Simulation summary

Within r²SCAN+rVV10//rev-vdW-DF2, SiH2N(C(CH3)(NCH3))(CH3) adsorbed on Ru(0001) (remark: the same calculation in rev-vdW-DF2 missed its lab check; some starts fell apart, so it may be short-lived) is found to have a formation energy (against CH4(g), NH3(g), SiH4(g) and H2(g)) of 0.65 eV.